Simulation summary

model Ru native oxide: disordered RuO2 overlayer on Ru(0001), 3.8 OH per nm², reaction O-H* + RuCp2 → O-Ru(C5H5)* + CpH (RuCp2 = bis(cyclopentadienyl)ruthenium), 10 Pa gas pressure, 1.57 nm² cell by transition-state theory on optB88-vdW//r²SCAN+rVV10 (remark: r2SCAN+rVV10 missed its lab check on sticking probabilities; its electronic state is in doubt; one patch of a glass that a learned potential made) -> kB T² d ln k/dT for the reaction from the adsorbed state at 250 °C 1.30 eV, log10[k(250 °C)/s⁻¹] for the adsorbed precursor state reacting 0.5, log10 kr (reverse reaction, kr in s⁻¹) at 250 °C 5.4, log10 of the reaction probability per surface collision at 250 °C -6.6
bare (110) face of molybdenum, reaction [C12H28NSi]* + MoCl5 → Cl* + [C12H28NSi]MoCl4* at a full inhibitor layer of (dimethylamino)dimethyl(octyl)silane (bound by SiMe2(nOct)(NMe2) → SiC12H28N* + ½ H2; 2.6 per nm²), slab cell with a surface area of 1.54 nm² by optB88-vdW//r²SCAN+rVV10 (remark: not checked against measurements) -> reaction energy with the products still adsorbed, referenced to the separated reactants -1.50 eV
bare (0001) face of ruthenium, bis(ethylcyclopentadienyl)ruthenium adsorbed on a full inhibitor layer of (dimethylamino)dimethyl(octyl)silane (bound by SiMe2(nOct)(NMe2) → SiC12H28N* + ½ H2; 1.9 per nm²), less one molecule per cell,, slab cell with a surface area of 1.57 nm² by r²SCAN+rVV10 (remark: the reference layer relaxed to a lower form) -> nearest-neighbour distance from the molecule's C to surface Ru 2.59 Å, precursor Ru height above the top non-hydrogen atom of the undisturbed layer -0.8 Å, Bader net charge of the adsorbate -0.02 e
OH-terminated amorphous HfO2 (6.7 OH nm⁻²), reaction O-[C4H12NSi]* + HfCp(OMe)3 → O-Hf(C5H5)(OMe)2* + [C4H12NSi]OMe (HfCp(OMe)3 = (cyclopentadienyl)trimethoxohafnium) at a full inhibitor layer of bis(dimethylamino)dimethylsilane (bound by SiMe2(NMe2)2 + H* → SiC4H12N* + C2H7N; 1.7 per nm²), 10 Pa gas pressure, 1.19 nm² cell by transition-state theory on ωB97M-V//r²SCAN+rVV10 (remark: not checked against measurements; a higher saddle may lie on the way; no saddle was found; one patch of a glass that a learned potential made; the products lie above the transition state; with estimated vibrations) -> lg(r_net / s⁻¹) per site, competing pathways excluded, T = 150 °C -3.7, lg(r_net / s⁻¹) per site, competing pathways excluded, T = 250 °C -4.2, lg(r_net / s⁻¹) per site, competing pathways excluded, T = 350 °C -4.4
β-Si3N4(0001) with 6.0 OH and 6.0 NH per nm², carrying the product of O-H* + Ru(EtCp)(dmpd) → O-Ru(EtCp)* + Hdmpd, reaction Ru(EtCp)* + H2 → RuH* + EtCpH, slab cell with a surface area of 1.50 nm² by rev-vdW-DF2//r²SCAN+rVV10 (remark: not checked against measurements; the reference surface relaxed to a lower form; the slab has a lower form) -> reaction energy with the products still adsorbed, referenced to the separated reactants 0.14 eV
amorphous SiO2 with 4.1 OH per nm², reaction O-H* + Ni(dmap)2 → O-Ni(dmap)* + Hdmap (Ni(dmap)2 = bis(1-dimethylamino-2-propoxo)nickel), 1.45 nm² cell, gas at 10 Pa by transition-state theory on HSE06-D3(BJ)//r²SCAN+rVV10 (remark: r2SCAN+rVV10 missed its lab check on sticking probabilities; a spin crossing wasn't calculated; a structure isn't fully relaxed; an unconfirmed saddle; its electronic state is in doubt; one patch of a glass that a learned potential made; the path was followed in a higher electronic state; the slab has a lower form; with estimated vibrations) -> kB T² d ln k/dT for the reaction from the adsorbed state at 250 °C 0.29 eV, log10[k(250 °C)/s⁻¹] for the adsorbed precursor state reacting 7.0, log10 kr (reverse reaction, kr in s⁻¹) at 250 °C 6.2, log10 of the reaction probability per surface collision at 250 °C 0.0
bare (111) face of copper, reaction Ru(C6H6)(chd) → C12H13Ru* + H* (by C-H scission; Ru(C6H6)(chd) = (benzene)(1,3-cyclohexadiene)ruthenium) at a full inhibitor layer of butanethiol (bound by BuSH → C4H9S* + ½ H2; 6.1 per nm²), slab cell with a surface area of 1.48 nm² by rev-vdW-DF2//r²SCAN+rVV10 (remark: not checked against measurements; a surface atom is drawn up, over an unknown barrier; from a constrained structure, not a true saddle) -> apparent barrier (transition state vs. separated reactants) 4.23 eV, energy barrier with respect to the adsorbed state 4.58 eV, TS energy on the inhibited surface relative to that on the uninhibited surface, each at its best site 3.92 eV
bare C54-TiSi2(001), reaction Hf(NMe2)4 → C8H23HfN4* + H* (by C-H scission; Hf(NMe2)4 = tetrakis(dimethylamido)hafnium) at a full inhibitor layer of bis(dimethylamino)dimethylsilane (bound by SiMe2(NMe2)2 → SiC4H12N* + C2H6N*; 1.3 per nm²), 1.57 nm² cell, gas at 10 Pa by transition-state theory on rev-vdW-DF2//r²SCAN+rVV10 (remark: not checked against measurements; the slab has a lower form; with estimated vibrations) -> log10[k(250 °C)/s⁻¹] for the adsorbed precursor state reacting -5.6, log10 of the reaction probability per surface collision at 250 °C -20.0
bare W(110), reaction MoCl5 → MoCl4* + Cl* at a full inhibitor layer of 1-hexyne (bound by BuCCH → C6H9* + ½ H2; 5.4 per nm²), less one molecule per cell,, 1.48 nm² cell, gas at 10 Pa by transition-state theory on rev-vdW-DF2//r²SCAN+rVV10 (remark: not checked against measurements; an unconfirmed saddle; other bonds change too; the adsorbed precursor is ionized, so this holds only at about one per cell; the inhibitors move aside, over an unknown barrier; the top may be a constrained point on the way into the layer; with estimated vibrations) -> log10[k(400 °C)/s⁻¹] for the adsorbed precursor state reacting 8.0
bare TiN(100) surface, reaction [C4H10N]* + Mo(CO)6 → [C4H10N]Mo(CO)5* + CO at a full inhibitor layer of butylamine (bound by BuNH2 → C4H10N* + ½ H2; 5.6 per nm²), 10 Pa gas pressure, 1.78 nm² cell by transition-state theory on rev-vdW-DF2//r²SCAN+rVV10 (remark: not checked against measurements; from a constrained structure, not a true saddle; its electronic state is in doubt; the final products' energy is unknown; with estimated vibrations) -> lg(r_net / s⁻¹) per site, competing pathways excluded, T = 150 °C -48.2, lg(r_net / s⁻¹) per site, competing pathways excluded, T = 250 °C -39.4, lg(r_net / s⁻¹) per site, competing pathways excluded, T = 350 °C -33.3
Cl/Si(100)-(2×1) at one Cl per dimer atom, reaction Cl* + Hf(MeCp)2Me(OMe) → Me* + Hf(MeCp)2Cl(OMe) (Hf(MeCp)2Me(OMe) = methoxo(methyl)bis(methylcyclopentadienyl)hafnium), 10 Pa gas pressure, 1.18 nm² cell by transition-state theory on optB88-vdW//r²SCAN+rVV10 (remark: r2SCAN+rVV10 missed its lab check on sticking probabilities; a lower path may exist; the saddle covers only part of the step) -> lg(r_net / s⁻¹) per site, competing pathways excluded, T = 150 °C -1.7, lg(r_net / s⁻¹) per site, competing pathways excluded, T = 250 °C -1.9, lg(r_net / s⁻¹) per site, competing pathways excluded, T = 350 °C -2.0, lg(r_net / s⁻¹) per site, competing pathways excluded, T = 450 °C -2.1
amorphous Si2N2O slab bearing NH2 (1.7 nm⁻²), OH (3.4 nm⁻²) and NH (3.4 nm⁻²), reaction O-H* + Hf(NMe2)4 → O-Hf(NMe2)3* + HNMe2 (Hf(NMe2)4 = tetrakis(dimethylamido)hafnium) at a full inhibitor layer of (dimethylamino)trimethylsilane (bound by SiMe3(NMe2) + H* → SiC3H9* + C2H7N; 2.5 per nm²), less one molecule per cell,, 10 Pa gas pressure, 1.18 nm² cell by transition-state theory on r²SCAN+rVV10 (remark: not checked against measurements; its edge-sharing tetrahedra may be unusually reactive; one patch of a glass that a learned potential made; the slab has a lower form; with estimated vibrations) -> kB T² d ln k/dT for the reaction from the adsorbed state at 250 °C 0.45 eV, log10 of the forward prefactor in s⁻¹ at 250 °C, with the adsorbed state as the initial state 8.5, log10[k(250 °C)/s⁻¹] for the adsorbed precursor state reacting 4.2, log10 kr (reverse reaction, kr in s⁻¹) at 250 °C 6.4, log10 of the reaction probability per surface collision at 250 °C -8.0
OH-terminated amorphous InGaZnO4 (6.9 OH nm⁻²), reaction Ru(tmm)(CO)3 → Ru(tmm)(CO)2* + CO (Ru(tmm)(CO)3 = tricarbonyl(trimethylenemethane)ruthenium) at a full inhibitor layer of aniline (bound by aniline + OH* → C6H6N* + H2O; 4.3 per nm²), less one molecule per cell,, slab cell with a surface area of 1.16 nm² by HSE06-D3(BJ)//r²SCAN+rVV10 (remark: not checked against measurements; one patch of a glass that a learned potential made; the slab has a lower form) -> reaction energy with the products still adsorbed, referenced to the separated reactants 2.25 eV, reaction energy from the separated reactants to the separated products 1.54 eV
hydroxylated hexagonal La2O3(0001), with 10.0 OH per nm², reaction [C6H6N]* + Ru(EtCp)2 → EtCp* + [C6H6N]Ru(EtCp) (Ru(EtCp)2 = bis(ethylcyclopentadienyl)ruthenium) at a full inhibitor layer of aniline (bound by aniline + OH* → C6H6N* + H2O; 3.3 per nm²), 1.20 nm² cell, gas at 10 Pa by transition-state theory on optB88-vdW//r²SCAN+rVV10 (remark: not checked against measurements; from a constrained structure, not a true saddle; the final products' energy is unknown; the slab has a lower form; the surface has many forms, and lower ones may exist; with estimated vibrations) -> lg(r_net / s⁻¹) per site, competing pathways excluded, T = 150 °C -55.6, lg(r_net / s⁻¹) per site, competing pathways excluded, T = 250 °C -45.3, lg(r_net / s⁻¹) per site, competing pathways excluded, T = 350 °C -38.3
Cu(111) (clean) vs. a-HfO2 (6.7 OH nm⁻²), initial uptake of tetrakis(ethylmethylamido)hafnium with no inhibitor, precursor gas at 10 Pa by transition-state theory on r²SCAN+rVV10 (no better than guessing on published processes) (remark: this method missed its lab check on sticking probabilities; first steps on ideal surfaces, not a film's selectivity; one patch of a glass that a learned potential made; this approach missed its lab check on selectivity; uptake on Cu(111) may be too high; uptake on HfO2 may be too high) -> log10(R_Cu(111)/R_HfO2) for uptake at 150 °C 0.0, log10(R_Cu(111)/R_HfO2) for uptake at 250 °C 0.0, log10(R_Cu(111)/R_HfO2) for uptake at 350 °C 0.0
bare WC(0001), ending in W, reaction MoO2Cl2 → MoO2Cl* + Cl* at a full inhibitor layer of aniline (bound by aniline → C6H6N* + ½ H2; 3.4 per nm²), less one molecule per cell,, 0.88 nm² cell, gas at 10 Pa by transition-state theory on rev-vdW-DF2//r²SCAN+rVV10 (remark: not checked against measurements; an upper limit; the layer has a lower form; with estimated vibrations) -> lg(r_net / s⁻¹) per site, competing pathways excluded, T = 250 °C 4.2, lg(r_net / s⁻¹) per site, competing pathways excluded, T = 400 °C 4.2, lg(r_net / s⁻¹) per site, competing pathways excluded, T = 550 °C 4.1